DFT results

| compound | space group | case | method | remark | result | experiment |
|---|---|---|---|---|---|---|
| MgPb3S2Se2 | R3m | Ge substituting for Pb (next to 6 S), 1 in 12 | PET-MAD-S 1.6 (machine-learned potential) | - | substitution energy 1.13 eV | - |
| beta-tridymite SiO2 | No. 194 | - | LDA | doubtful: it includes the strain energy of another functional's geometry | formation energy -3.13 eV per atom | SiO2 (alpha, P3121): formation enthalpy -910.94 kJ/mol, or -3.1471 eV/atom (298 K) |
| tetragonal Ti2In5 | No. 127 | (100) surface plane, 5.0 Å film | r²SCAN | - | surface energy 1.24 J/m² | - |
| VPtS4 | C2/m | sheet, 1 layer | r²SCAN+D3(BJ) | - | density of states within about 0.2 eV of the Fermi level 0.220 states/eV per atom; spin polarisation near the Fermi level 58.63 %; largest spin moment on one atom 1.109 μB | - |
| Cs3TaO4 | I-42m | - | TM | doubtful: it includes the strain energy of another functional's geometry | formation energy -2.21 eV per atom | - |
| normal spinel MgAl2O4 | - | germanium on the aluminum site, 1 in 16 | r²SCAN | - | substitution energy 6.59 eV | - |
| L12 Pt3Sn | No. 221 | - | TM | - | density of states within about 0.4 eV of the Fermi level 0.348 states/eV per atom | - |
| orthorhombic CoTeMoO6 | No. 18 | freestanding sheet, 2 layers | HISS | not the ground state | ionization potential 8.82 eV | - |
| TaAu5 | C2/m | - | MACE-MPA-0 (machine-learned potential) | - | formation energy 0.02 eV per atom | - |
| rhombohedral Ti4MoC5 | No. 166 | boron on the carbon site (site 1 of 3), 1 in 20 | HSE06 | - | substitution energy 1.26 eV | - |
| In2BiSb | P4mm | - | PBEsol | - | volume 28.4 Å³ per atom | - |
| tetragonal Zr3Se | No. 82 | (100) surface plane, 11.0 Å film | LDA | doubtful: it includes the strain energy of another functional's geometry | surface energy 1.84 J/m² | - |
| orthorhombic Co2Pt2Cu | No. 44 | (110) surface plane, 8.5 Å film | SOGGA | - | density of states within about 0.2 eV of the Fermi level 1.023 states/eV per atom; spin polarisation near the Fermi level -59.35 %; largest spin moment on one atom 1.876 μB | - |
| monoclinic In4Al4P6SbAs | No. 8 | - | PET-MAD-S 1.6 (machine-learned potential) | - | volume 24.3 Å³ per atom | - |
| monoclinic PtCd2Ag2 | No. 8 | - | WC | doubtful: it includes the strain energy of another functional's geometry | formation energy -0.15 eV per atom | - |
| Cs2InCl5 | I4mm | Tl substituting for In, 1 in 4 | r²SCAN | - | lattice constant a 7.727 Å; lattice constant c 9.788 Å; mean distance from the doped site to its 5 nearest neighbours 2.539 Å; change in volume per atom 0.350 % | - |